harmonic transition-state theory on optB88-vdW//rev-vdW-DF2 gives the surface step NH3* + Br* → NH2* + HBr* on an Mo(110) slab carrying 6.2 preadsorbed Br atoms per nm² (surface cell area 1.12 nm²) (remark: the same calculation in rev-vdW-DF2 missed its lab check on clean surfaces' barriers; the barrier may be too high, as the path starts above the reactants' lowest state) a log10 of the forward rate constant in s⁻¹ (200 °C, per site at unit coverages) of -8.8, a log10 of the forward rate constant in s⁻¹ (300 °C, per site at unit coverages) of -5.0, a log10 of the forward rate constant in s⁻¹ (400 °C, per site at unit coverages) of -2.3 and a log10 of the backward rate constant in s⁻¹ (300 °C, per site at unit coverages) of 8.1.